tetragonal CaCoNiGe₂ in P4₂/mmc | DFT-PBEsol (remark: without LO-TO splitting) | highest phonon wavenumber at q = 0 (without LO–TO splitting): 284 cm^-1
cubic Ba₄Fe in Pm3̄m | MACE-MPA-0 (machine-learned potential) (remark: without LO-TO splitting) | highest phonon wavenumber at q = 0 (without LO–TO splitting): 80 cm^-1
trigonal PtIr₂Si₂ in P3̄m1 | DFT-PBEsol (remark: without LO-TO splitting) | highest phonon wavenumber at q = 0 (without LO–TO splitting): 375 cm^-1
monoclinic Rh₅Ni₄ in C2/m | PET-OMat-S (machine-learned potential) (remark: without LO-TO splitting) | highest phonon wavenumber at q = 0 (without LO–TO splitting): 240 cm^-1
orthorhombic AlB₃N₃P in Amm2 | SevenNet-0 (machine-learned potential) (remark: without LO-TO splitting) | highest phonon wavenumber at q = 0 (without LO–TO splitting): 1047 cm^-1
cubic Mo₁₅Ru in Pm3̄m | PET-OMat-S (machine-learned potential) (remark: without LO-TO splitting) | highest phonon wavenumber at q = 0 (without LO–TO splitting): 250 cm^-1
AmO2 in Fm-3m, +2.25% biaxial strain in the (001) plane | DFT-PBEsol (remark: without LO-TO splitting) | highest phonon wavenumber at q = 0 (without LO–TO splitting): 451 cm^-1
trigonal Ge₅Si₁₀C in P3m1 | MACE-MPA-0 (machine-learned potential) (remark: without LO-TO splitting) | highest phonon wavenumber at q = 0 (without LO–TO splitting): 517 cm^-1
cubic Ta₃TiMn₈W₄ in Pm3̄m | PET-OMat-S (machine-learned potential) (remark: without LO-TO splitting) | highest phonon wavenumber at q = 0 (without LO–TO splitting): 282 cm^-1
Co5Fe2 in C2/m | SevenNet-0 (machine-learned potential) (remark: without LO-TO splitting) | highest phonon wavenumber at q = 0 (without LO–TO splitting): 211 cm^-1
orthorhombic FeMg₅Cd in Ama2 | SevenNet-l3i5 (machine-learned potential) (remark: not the ground state; without LO-TO splitting) | highest phonon wavenumber at q = 0 (without LO–TO splitting): 278 cm^-1
monoclinic Sn₈Ge₃Si₅ in Pm | PET-OMAD-S (machine-learned potential) (remark: without LO-TO splitting) | highest phonon wavenumber at q = 0 (without LO–TO splitting): 402 cm^-1
tetragonal RbBaCl₃ in P4/mbm | DFT-PBEsol (remark: without LO-TO splitting) | highest phonon wavenumber at q = 0 (without LO–TO splitting): 220 cm^-1
tetragonal LaIrSiP in P4/nmm | PET-OMat-S (machine-learned potential) (remark: without LO-TO splitting) | highest phonon wavenumber at q = 0 (without LO–TO splitting): 516 cm^-1
cubic Mg₂Ta₂O₇ in Fd3̄m | DFT-HSE06 (remark: without LO-TO splitting) | highest phonon wavenumber at q = 0 (without LO–TO splitting): 975 cm^-1
rhombohedral Ge₄SnS₄Te in R3m | MACE-MPA-0 (machine-learned potential) (remark: doubtful: it relaxed to a cell whose proportions differ from the given one's by over 8%; without LO-TO splitting) | highest phonon wavenumber at q = 0 (without LO–TO splitting): 253 cm^-1
monoclinic Al₅GaPN₂Sb₃ in Cm | SevenNet-0 (machine-learned potential) (remark: without LO-TO splitting) | highest phonon wavenumber at q = 0 (without LO–TO splitting): 593 cm^-1
CaMg2AgSi in I4mm | SevenNet-0 (machine-learned potential) (remark: without LO-TO splitting) | highest phonon wavenumber at q = 0 (without LO–TO splitting): 262 cm^-1
tetragonal Ni₆AlS₂ in I4mm | PET-OMat-S (machine-learned potential) (remark: without LO-TO splitting) | highest phonon wavenumber at q = 0 (without LO–TO splitting): 439 cm^-1
orthorhombic Mg₃YTe₄ in Cmmm | DFT-PBEsol (remark: without LO-TO splitting) | highest phonon wavenumber at q = 0 (without LO–TO splitting): 244 cm^-1
tetragonal Sr₄Hg₅La in P4/mmm | MACE-MPA-0 (machine-learned potential) (remark: without LO-TO splitting) | highest phonon wavenumber at q = 0 (without LO–TO splitting): 98 cm^-1
rhombohedral Y₂NiZnO₆ in R3̄ | MACE-MPA-0 (machine-learned potential) (remark: without LO-TO splitting) | highest phonon wavenumber at q = 0 (without LO–TO splitting): 523 cm^-1
monoclinic C₅H₅NO₃S in P2₁/c, at 2 GPa | HSE06+D3(BJ) (remark: without LO-TO splitting) | highest phonon wavenumber at q = 0 (without LO–TO splitting): 3304 cm^-1
BePbPSb in Cc | PET-MAD-S 1.6 (machine-learned potential) (remark: without LO-TO splitting) | highest phonon wavenumber at q = 0 (without LO–TO splitting): 574 cm^-1